Compound	Symmetry	Case	Theory	Result
CoCuRhTa	F-43m	-	PBEsol	DOS within ~0.2 eV of E_F 0.300 states/eV per atom; average electron speed at the Fermi level 4.136 10⁵ m/s; arithmetic mean of the Voigt and Reuss shear moduli 52.35 GPa; polycrystalline Young's modulus (Hill) 146.7 GPa; second-order elastic constant C11 260.6 GPa; second-order elastic constant C12 238.7 GPa
BiMg6NSb	F-43m	under biaxial strain of +2% in the (001) plane	SG4	DOS within ~0.2 eV of E_F 0.370 states/eV per atom; E_strain 1.686 meV per atom; average in-plane stress (σ_xx + σ_yy)/2 (tensile > 0) 0.699 GPa
Ba2HfNbO6	Fm-3m	under biaxial strain of +3% in the (111) plane	HSE12	DOS within ~0.2 eV of E_F 0.189 states/eV per atom
Ge2La3Ni2	Immm	-	PBEsol	DOS within ~0.2 eV of E_F 0.918 states/eV per atom; arithmetic mean of the Voigt and Reuss shear moduli 20.44 GPa; polycrystalline Young's modulus (Hill) 56.03 GPa; Poisson's ratio (Voigt–Reuss–Hill average) 0.371; polycrystalline longitudinal sound velocity 3.750 km/s; polycrystalline transverse sound velocity 1.699 km/s
RuTa	Cmcm	-	OFR2	DOS within ~0.2 eV of E_F 0.644 states/eV per atom; average electron speed at the Fermi level 4.086 10⁵ m/s
ordered Ta0.5Nb0.5Rh3	P4/mmm	under biaxial strain of -4.5% in the (001) plane	HSE12	DOS within ~0.2 eV of E_F 0.251 states/eV per atom
FeNi4Zn3	P4/mmm	under biaxial strain of -1% in the (001) plane	BEEF-vdW	DOS within ~0.2 eV of E_F 0.560 states/eV per atom; spin polarization near the Fermi level -34.15 %; largest on-site spin moment 2.765 μB; E_strain 0.925 meV per atom; average in-plane stress (σ_xx + σ_yy)/2 (tensile > 0) -1.080 GPa
CdGeSe	P3m1	-	HSE06	DOS within ~0.2 eV of E_F 0.263 states/eV per atom; average electron speed at the Fermi level 7.990 10⁵ m/s